Pt (Fm-3m)
functional: EAM (force field)
compression modulus: 281 GPa
experimental value: bulk modulus 278.3 GPa (fcc)

w-BN (P63mc), -1.5% uniaxial strain along [0001]
functional: DFT-PBE
hole eff. mass (directional harmonic avg.): 0.704 m0
ΔE vs. the undeformed cell: 4.360 meV/atom
stress along the uniaxial loading direction (positive for tension): -15.81 GPa

RuO2 (ruthenium oxide) (Pa-3), pressure: 6 GPa
functional: DFT-PBEsol
DOS within ~0.4 eV of E_F: 0.512 states/eV per atom

trigonal K3NaCr2O8
functional: DFT-PBE
unit cell dimension a: 5.950 Å
unit-cell edge length c: 7.625 Å
density ρ: 2.644 g/cc
average nearest-neighbour interatomic distance: 1.941 Å
smallest first-neighbour distance of sodium: 2.401 Å
distance from sodium to the furthest atom in its first coordination sphere: 2.401 Å
experimental value: a = 5.858, c = 7.523 Å, density 2.767 g/cm³ (hexagonal)